{"formula": "CoPdBe2", "sg": "P4/mmm", "xc": "r2SCAN", "net spin moment [Bohr magnetons per atom]": 0.00}
{"formula": "SrCu2As2", "sg": "P4/nmm", "xc": "r2SCAN", "net spin moment [Bohr magnetons per atom]": 0.00}
{"formula": "Li2PdCl4", "sg": "C2/m", "xc": "r2SCAN", "net spin moment [Bohr magnetons per atom]": 0.00}
{"formula": "LiGeCl3", "sg": "R-3", "xc": "r2SCAN", "net spin moment [Bohr magnetons per atom]": 0.00}
{"formula": "GdHS2", "sg": "P21/m", "xc": "r2SCAN", "net spin moment [Bohr magnetons per atom]": 0.00}
{"formula": "WZ GaAs", "xc": "HSE06+D3", "net spin moment [Bohr magnetons per atom]": 0.00}
{"formula": "KInCl3", "sg": "R-3", "xc": "r2SCAN+rVV10", "net spin moment [Bohr magnetons per atom]": 0.00}
{"formula": "LiZr2Te3", "sg": "R3m", "xc": "r2SCAN", "remark": "the magnetic order is undecided", "net spin moment [Bohr magnetons per atom]": 0.03}
{"formula": "Hf2AlN MAX phase", "xc": "r2SCAN", "net spin moment [Bohr magnetons per atom]": 0.00}
{"formula": "KNaTiO3", "sg": "C2/c", "xc": "r2SCAN+rVV10", "net spin moment [Bohr magnetons per atom]": 0.00}
{"formula": "MgRuRhSb", "sg": "P4/nmm", "xc": "r2SCAN+rVV10", "net spin moment [Bohr magnetons per atom]": 0.00}
{"formula": "Sc2Ni3Si", "sg": "P63/mmc", "xc": "r2SCAN", "net spin moment [Bohr magnetons per atom]": 0.00}
{"formula": "RbHgF3", "sg": "R-3c", "xc": "r2SCAN", "net spin moment [Bohr magnetons per atom]": 0.00}
{"formula": "HoCuAgIn", "sg": "P4/nmm", "xc": "r2SCAN", "remark": "4f moments left out", "net spin moment [Bohr magnetons per atom]": 0.00}
{"formula": "Ba2TiOF6", "sg": "Cc", "xc": "r2SCAN", "net spin moment [Bohr magnetons per atom]": 0.00}
{"formula": "Mg2CdAs2", "sg": "P3m1", "xc": "HSE06", "net spin moment [Bohr magnetons per atom]": 0.00}